Calculated properties

[r²SCAN+rVV10 + harmonic transition-state theory on rescaled rev-vdW-DF2 geometries and vibrations] outward diffusion of B at the Rh(100) surface, 1.7 B atoms/nm², from its most stable site 2.15 to 4.3 Å deep to that up to 2.15 Å deep (remark: not checked against measurements): log10 of the rate constant in s⁻¹ (200 °C) = -7.0, log10 of the rate constant in s⁻¹ (300 °C) = -3.4, log10 of the rate constant in s⁻¹ (400 °C) = -0.9
[BEEF-vdW + harmonic transition-state theory on rescaled rev-vdW-DF2 geometries and vibrations] outward migration of hydrogen at Cu(100), weakest-bound adatom at 15.4 H/nm² coverage (9 per cell), other adatoms staying on the surface, most stable site within 2.15 Å below the surface → most stable surface site, tunneling neglected (remark: not checked against measurements; a host atom moved far off its site; metastable, as a structure with another adatom moved lies lower; rough, as the saddle is mainly a motion of other atoms; the saddle leads to a state with another adatom moved): log10 of the rate constant in s⁻¹ (200 °C) = 8.5, log10 of the rate constant in s⁻¹ (300 °C) = 9.3, log10 of the rate constant in s⁻¹ (400 °C) = 9.8
[transition-state theory on r²SCAN+rVV10] amorphous SiOCN with 11% H (modelled as Si40O40N18C10H14), reaction Si-O + CH3OH → Si-OCH3 + H-O of one molecule with one Si-O bond, at one 1.62 Å bond picked as typical, with the attacked Si bonded to 2 O and 2 N, and the leaving O to 2 Si at an angle of 130° to the bond (remark: not checked against measurements; the glass is a bond-switching model; may be several orders of magnitude too high; no tunnelling or back reaction): log10 of the rate constant in s⁻¹ (once the molecule is beside the bond, 25 °C) = -31.3, log10 of the rate per bond in s⁻¹ (in equilibrium with the gas at 1 bar, 25 °C) = -38.4
[RPBE + harmonic transition-state theory on rescaled rev-vdW-DF2 geometries and vibrations] outward diffusion of F at the Co/Si-terminated CoSi2(110) surface, the most weakly bound atom of an adsorbed layer of 4.9 F atoms/nm² (4 per cell), with the others left on the surface, from its most stable site 2.15 to 4.3 Å deep to that up to 2.15 Å deep (remark: not checked against measurements; metastable, as a structure with another adatom moved lies lower): log10 of the rate constant in s⁻¹ (200 °C) = 3.6, log10 of the rate constant in s⁻¹ (300 °C) = 5.2, log10 of the rate constant in s⁻¹ (400 °C) = 6.4
[rev-vdW-DF2 + harmonic transition-state theory] inward hopping of F at the Sc termination of ScSi(010), axes c < a < b, the most weakly bound atom of an adsorbed layer of 10.3 F atoms/nm² (6 per cell), with the others left on the surface, from its most stable site up to 2.15 Å deep to that 2.15 to 4.3 Å deep (remark: not checked against measurements; metastable, as a structure with another adatom moved lies lower; a whole plane shifted sideways, so it may depend on the slab's size; a lower minimum on the outer side makes the barrier from there higher; the saddle leads to a state with a displaced host atom; the saddle leads to a state with another adatom moved): log10 of the rate constant in s⁻¹ (200 °C) = -0.1, log10 of the rate constant in s⁻¹ (300 °C) = 2.1, log10 of the rate constant in s⁻¹ (400 °C) = 3.7
[transition-state theory on r²SCAN+rVV10] hydrogenated amorphous silicon, with 10% H (modelled as H12Si108), reaction Si-H + HBr → Si-Br + H2 of one molecule with one Si-H bond, at one 1.5 Å bond picked as typical, with the attacked Si bonded to H at 1.50, Si at 2.38, Si at 2.39 and Si at 2.41 Å, and the leaving H to 1 Si (remark: not checked against measurements; a learned potential made the glass; may be several orders of magnitude too high; no tunnelling or back reaction): log10 of the rate constant in s⁻¹ (once the molecule is beside the bond, 25 °C) = 10.3
[BEEF-vdW + harmonic transition-state theory on rescaled rev-vdW-DF2 geometries and vibrations] outward diffusion of H at the Mo/Si-terminated tetragonal MoSi2(110) surface, weakest-bound adatom at 9.3 H/nm² coverage (5 per cell), other adatoms staying on the surface, most stable site within 2.15 Å below the surface → most stable surface site, tunneling neglected (remark: not checked against measurements): log10 of the rate constant in s⁻¹ (200 °C) = 10.9, log10 of the rate constant in s⁻¹ (300 °C) = 11.3, log10 of the rate constant in s⁻¹ (400 °C) = 11.6
[transition-state theory on r²SCAN+rVV10] a-ZnSnO3, reaction Sn-O + H2O → Sn-OH + H-O of one molecule with one Sn-O bond, at one 2.02 Å bond chosen for a low-lying TS, where the attacked Sn has 5 O neighbors and the leaving O has 1 Zn and 2 Sn, at 117° and 141° to the bond (remark: not checked against measurements; a learned potential made the glass; other bonds change too; may be several orders of magnitude too high; the search is unsure in glasses with a metal; includes the molecule's move from another atom, where it may react more easily; rough, as the saddle's unstable mode wasn't resolved; no tunnelling or back reaction): log10 of the rate constant in s⁻¹ (once the molecule is beside the bond, 25 °C) = 5.8
[RPBE + harmonic transition-state theory on rescaled rev-vdW-DF2 geometries and vibrations] B out-diffusion at the Si-terminated C49-TiSi2(021) surface, axes a < c < b, 1.2 B atoms/nm², from its most stable site 2.37 to 4.73 Å deep to that up to 2.37 Å deep (remark: not checked against measurements; the real surface would probably be partly covered by its own adatoms; a host atom moved far off its site; the saddle leads to a state with a displaced host atom): log10 of the rate constant in s⁻¹ (200 °C) = 0.7, log10 of the rate constant in s⁻¹ (300 °C) = 2.8, log10 of the rate constant in s⁻¹ (400 °C) = 4.3
[r²SCAN+rVV10 + harmonic transition-state theory on rescaled rev-vdW-DF2 geometries and vibrations] outward migration of nitrogen at Pt(111), least strongly bound atom of the N adlayer (10.6 nm⁻², 5 per cell), from its lowest-energy site within 2.15 Å below the surface to its lowest-energy adsorption site, other adatoms remaining on the surface (remark: not checked against measurements): log10 of the rate constant in s⁻¹ (200 °C) = -3.1, log10 of the rate constant in s⁻¹ (300 °C) = -0.3, log10 of the rate constant in s⁻¹ (400 °C) = 1.7
[rev-vdW-DF2 + harmonic transition-state theory] inward diffusion of S at the Al/Co-terminated CoAl(110) surface, 1.5 S atoms/nm², from its most stable site on the surface to that 2.15 to 4.3 Å deep (remark: not checked against measurements; the saddle leads to a state with a displaced host atom): log10 of the rate constant in s⁻¹ (200 °C) = -70.6, log10 of the rate constant in s⁻¹ (300 °C) = -56.2, log10 of the rate constant in s⁻¹ (400 °C) = -46.0
[transition-state theory on r²SCAN+rVV10] a-GeS2, reaction S-S + HCl → S-Cl + H-S of one molecule with one S-S bond, d(S–S) = 2.06 Å for a single typical bond, attacked S: 1 S, 1 Ge, leaving S: 1 S, 1 Ge, 94° to the bond (remark: not checked against measurements; a learned potential made the glass; may be several orders of magnitude too high; no tunnelling or back reaction): log10 of the rate constant in s⁻¹ (once the molecule is beside the bond, 25 °C) = -21.5, log10 of the rate per bond in s⁻¹ (in equilibrium with the gas at 1 bar, 25 °C) = -22.7